Computed values

r2SCAN+rVV10 gives ThCr2Si2C (space group P4/mmm) (remark: the magnetic order is undecided) a magnetic moment per atom of 0.00 μ_B/atom.

r²SCAN predicts that Ni3Sn (space group Pmmn) has a magnetic moment per atom of 0.00 μ_B/atom.

r²SCAN gives a He interstitial defect (He_i) in Ni4GeSi3 (space group P21/m) a binding energy of a single interstitial He atom of -3.65 eV, an effective volume of one added helium atom of 7.4 Å3 and a change in the cell's net magnetic moment due to a single helium interstitial of 0.00 Bohr magnetons.

HSE06 predicts that K2Pt(CN)6 (space group P-31m) has a calculated Eg^dir of 7.32 eV and a calculated band gap in the presence of spin-orbit coupling of 7.22 eV.

PBEsol gives the Ta3Ge2 (201) surface (space group P4/mbm) an E_vac − EF of 4.52 eV.

r²SCAN predicts that the (110) surface of CaB4S7 (space group Pmn21) has an E_surf of 0.45 J/m2.

r²SCAN gives enstatite (MgSiO3) a position of the hole polaron level relative to the valence band edge of 2.54 eV and an EST (hole) of 1.081 eV.

r2SCAN+rVV10 predicts that GeNb3Te6 (space group Pnma) has an exfoliation energy (E_exf) of 22.84 meV/Å².

r²SCAN predicts that Cu3Nb2O8 (space group P-1) has a D_calc of 5.59 g/cm^3, an E_hull (compound itself excluded from the hull) of 28 meV per atom and a cohesion energy of 5.52 eV/atom.

r2SCAN+rVV10 gives SrScPt (space group P4/nmm) an average volume per atom of 26.6 A^3/atom.

HSE06 predicts that Na3SbSe3 (space group P213) has a calculated Eg^dir of 2.79 eV.

Experiment gives Zn3P2 (tetragonal, P42/nmc) a density of 4.55 g/cm³ (286 K). r²SCAN predicts that alpha-Zn3P2 (spin-unpolarized) has a D_calc of 4.69 g/cm^3 and a cohesion energy of 2.51 eV/atom.

Experiment gives CdGa2Se2S2 (phase not stated) a band gap of 2.67 eV (300 K, direct, absorption). HSE06+D3 gives CdGa2Se2S2 (space group C2) a calculated VBM–CBM gap of 2.85 eV.

r²SCAN gives NiMn2Se4 (space group Fd-3m) an E_f of -0.66 eV/atom.

r²SCAN gives V4Ga2N (space group I41/amd) an E_f of -0.57 eV/atom.

RPBE gives the NiAs-type PtBi (11-20) surface a *OH adsorption energy ΔE from RPBE of 0.69 eV, a *OOH adsorption energy ΔE from RPBE of 3.97 eV and a RPBE adsorption energy difference (OH minus OOH) of -3.276 eV.